Simulation summary

PBEsol+SOC predicts that the (10-10) surface of Re2C (P63/mmc) (7.4 Å film) has an electron work function of 5.12 eV.
LDA+U gives ZnSn3O4 (P-1) an average volume per atom of 16.4 Å3/atom.
PBE+D3(BJ) gives an ultrathin sheet of Ti2N2ClBr (Pmm2) (number of layers: 1) an average nearest-neighbour interatomic distance of 2.175 angstrom, a thickness between the outermost atoms of 5.352 angstrom, a cell length a of 3.299 angstrom and a unit-cell parameter b of 3.922 angstrom.
PBE+D3(BJ) gives a sheet of BiSbSeTe2 (P21/m) (1 layer) an electron affinity (EA) of 4.33 eV.